{"formula": "fcc Rh(111)/hexagonal SrPd5(0001)", "xc": "r2SCAN+rVV10", "work of separation per unit area [J m-2]": 3.88, "shortest interatomic distance across the interface [angstrom]": 2.68, "CPD [eV]": 0.115}
{"formula": "Ti4W2O", "sg": "Fd-3m, cubic", "case": "partner: Mg(0001), face: (1 1 1)", "xc": "r2SCAN+rVV10", "r2SCAN+rVV10 work of adhesion W_ad with Mg(0001) [J m-2]": 2.98, "wetting ratio W_ad/2γ with Mg(0001) (r²SCAN+rVV10)": 2.10}
{"formula": "cubic AcH2(110)/δ-ZnCl2(010)", "xc": "r2SCAN+rVV10", "remark": "this method failed a lab check: work of separation", "work of separation per unit area [J m-2]": 1.64}
{"formula": "cubic PbTe(110)/tetragonal CdZnTe2(100) [zincblende (110)] heterojunction, lattice match 3", "xc": "r2SCAN+rVV10 with HSE06 band edges", "VBO (film − the substrate) [eV]": 0.193, "CBO (film − the substrate) [eV]": -0.951}
{"formula": "Fm-3m Na2Se(111) on P42/ncm AuBr(001)", "xc": "r2SCAN+rVV10 with HSE06 band edges", "VBO (film − the substrate) [eV]": 0.757, "CBO (film − the substrate) [eV]": 1.20}
{"formula": "delta-HfN", "xc": "r2SCAN", "G-modulus [GPa]": 164, "Young's modulus E [GPa]": 413, "experimental value": "shear modulus 202 GPa (cubic), Young's modulus 420 GPa (ceramic, 298 K, stoichiometric, porosity unknown)"}
{"formula": "Fm-3m Pt(100) on P63/mmc YCuO2(11-22)", "xc": "r2SCAN+rVV10 with HSE06 band edges", "remark": "this method failed a lab check: a barrier's change between two metals on one substrate", "n-SBH [eV]": 2.88, "p-SBH [eV]": 1.05}
{"formula": "Ru4Be3Si", "sg": "P4/mmm, tetragonal", "case": "(111) facet", "xc": "r2SCAN", "vacuum work function [eV]": 4.5}
{"formula": "tetragonal Bi2O2Se(103)/cubic AlP(110)", "xc": "r2SCAN+rVV10", "work of separation per unit area [J m-2]": 1.37, "shortest interatomic distance across the interface [angstrom]": 1.73, "dipole-induced potential shift at the interface [eV]": -0.654}
{"formula": "cubic NaBr(100)/tetragonal AgGaSe2(110) heterojunction, lattice match 2", "xc": "r2SCAN+rVV10 with HSE06 band edges", "VBO (film − the substrate) [eV]": -1.81, "CBO (film − the substrate) [eV]": 2.13}
{"formula": "ThNi2RuBe2", "sg": "Cmmm, orthorhombic", "case": "(201) facet, no spin", "xc": "r2SCAN", "vacuum work function [eV]": 3.9}
{"formula": "cubic MgAg(110)/trigonal MgBr2(0001)", "xc": "r2SCAN+rVV10", "remark": "this method failed a lab check: work of separation", "work of separation per unit area [J m-2]": 0.205}
{"formula": "Fm-3m Ir(111) on P213 PdGa(111)", "xc": "r2SCAN+rVV10", "work of separation per unit area [J m-2]": 3.36, "shortest interatomic distance across the interface [angstrom]": 2.60, "CPD [eV]": 0.864}
{"formula": "P63/mmc Lu(10-10) on Pm-3m LaAlO3(100)", "xc": "r2SCAN+rVV10", "remark": "this method failed a lab check: work of separation", "work of separation per unit area [J m-2]": 2.04}
{"formula": "β-PbF2(110)/monoclinic ScTaO4(110) heterojunction", "xc": "r2SCAN+rVV10 with HSE06 band edges", "VBO (film − the substrate) [eV]": -0.205, "CBO (film − the substrate) [eV]": -0.569}
{"formula": "Zr3Ru", "sg": "P4/mmm, tetragonal", "xc": "r2SCAN", "formation energy per atom [eV atom⁻¹]": -0.3}